Simulation summary

HSE06 hybrid DFT gives the (110) surface of Ti5WCo4 (space group P4/mmm) (4.3 Å film) (remark: doubtful) a density of states within about 0.2 eV of the Fermi energy of 0.564 states/eV per atom. r2SCAN+D3(BJ)-ATM gives the (0 0 1) surface plane of ruthenium aluminum phosphide Ru6Al5P (space group Immm) (12.5 Å thick layer) a density of states within about 0.2 eV of the Fermi energy of 0.747 states/eV per atom. r2SCAN meta-GGA predicts that the (11-20) surface plane of Ti-Ta-Nb-Mo compound TiTa2NbMo4 (space group R-3m) (6.8 Å thick layer) has a density of states within about 0.2 eV of the Fermi energy of 1.021 states/eV per atom. r2SCAN meta-GGA predicts that the (1 0 1) surface plane of Mn-Fe-Co compound MnFe2Co3 (space group P4/mmm) (10.7 Å thick layer) has a density of states within about 0.2 eV of the Fermi energy of 0.271 states/eV per atom and a maximum site-projected spin moment of 3.916 μB. DFT (PBEsol) gives the (1 1 0) surface plane of Fe-Pt-Pd-Ni compound Fe5Pt2Pd2Ni (space group P4mm) (7.5 Å thick layer) a density of states within about 0.2 eV of the Fermi energy of 1.001 states/eV per atom, a degree of spin polarisation around E_F of -61.28 % and a maximum site-projected spin moment of 3.171 μB. DFT (PBEsol) predicts that the (11-20) surface plane of tantalum zinc gallium carbide Ta4ZnGaC2 (space group P-6m2) (7.7 Å thick layer) has a density of states within about 0.2 eV of the Fermi energy of 0.537 states/eV per atom. DFT (PBEsol) gives the Zr-Ag compound Zr4Ag (space group I4/mmm) a density of states within about 0.2 eV of the Fermi energy of 0.856 states/eV per atom. r2SCAN+rVV10 gives the (1 0 0) surface plane of barium lanthanum silicide BaLaSi2 (space group Cmcm) (4.6 Å thick layer) (remark: doubtful) a density of states within about 0.2 eV of the Fermi energy of 0.786 states/eV per atom. r2SCAN+SOC gives the (11-20) surface plane of La-Rh compound La2Rh (space group R-3m) (6.4 Å thick layer) a density of states within about 0.2 eV of the Fermi energy of 1.090 states/eV per atom. r2SCAN+rVV10 predicts that SbVS4 (space group C2/m) has a density of states within about 0.2 eV of the Fermi energy of 0.308 states/eV per atom, a degree of spin polarisation around E_F of 76.09 % and a maximum site-projected spin moment of 1.586 μB. HSE06 hybrid DFT predicts that the (110) surface of Hf2Zr2TiN5 (space group I4mm) (9.0 Å film) has a density of states within about 0.2 eV of the Fermi energy of 0.328 states/eV per atom. r2SCAN+SOC predicts that the (010) surface of Pt2B (space group Fddd) (6.4 Å film) (remark: doubtful) has a density of states within about 0.2 eV of the Fermi energy of 0.390 states/eV per atom. DFT (PBEsol) predicts that B1 yttrium monosulfide has a density of states within about 0.2 eV of the Fermi energy of 0.435 states/eV per atom and an average electron speed at the Fermi level of 9.033 10⁵ m/s. r2SCAN+SOC gives the Au-Cu compound AuCu (space group R-3m) a density of states within about 0.2 eV of the Fermi energy of 0.299 states/eV per atom and an average electron speed at the Fermi level of 11.16 10⁵ m/s. r2SCAN meta-GGA gives the (1 0 0) surface plane of potassium lanthanum niobium oxide KLaNb2O6 (space group I-42m) (5.6 Å thick layer) a density of states within about 0.2 eV of the Fermi energy of 0.516 states/eV per atom. HSE06 hybrid DFT predicts that the (1 0 0) surface plane of W-Ru compound WRu3 (space group I4/mmm) (7.6 Å thick layer) has a density of states within about 0.2 eV of the Fermi energy of 0.758 states/eV per atom. r2SCAN meta-GGA gives the (1 0 0) surface plane of W-Mo compound W5Mo4 (space group I4/mmm) (14.1 Å thick layer) a density of states within about 0.2 eV of the Fermi energy of 0.784 states/eV per atom. DFT (PBEsol) predicts that the (10-10) surface plane of Sr-Au-Ag-Zn compound SrAu2AgZn2 (space group P-3m1) (3.9 Å thick layer) (remark: doubtful) has a density of states within about 0.2 eV of the Fermi energy of 0.270 states/eV per atom. MS1 predicts that the Pd-Ni compound Pd3Ni (space group I4/mmm) has a density of states within about 0.2 eV of the Fermi energy of 1.071 states/eV per atom, an average electron speed at the Fermi level of 3.037 10⁵ m/s, a degree of spin polarisation around E_F of -58.89 % and a maximum site-projected spin moment of 1.152 μB. BEEF-vdW predicts that the (0 1 0) surface plane of lanthanum iron aluminum carbide La2Fe2Al2C (space group C2/m) (10.5 Å thick layer) has a density of states within about 0.2 eV of the Fermi energy of 0.848 states/eV per atom. r2SCAN meta-GGA predicts that the (101) surface of CaLa4Au5 (space group P4/mmm) (10.8 Å film) has a density of states within about 0.2 eV of the Fermi energy of 0.799 states/eV per atom. DFT (PBEsol) predicts that the (100) surface of Ca3Pd2 (space group P4/mbm) (15.4 Å film) (remark: doubtful) has a density of states within about 0.2 eV of the Fermi energy of 0.433 states/eV per atom. SG4 gives the (10-10) surface plane of Mg-Sc-Ga compound MgScGa (space group P-62m) (18.1 Å thick layer) a density of states within about 0.2 eV of the Fermi energy of 0.562 states/eV per atom. DFT (PBEsol) gives the (1 0 0) surface plane of ytterbium nickel phosphide YbNi2P2 (space group I4/mmm) (9.6 Å thick layer) a density of states within about 0.2 eV of the Fermi energy of 1.246 states/eV per atom.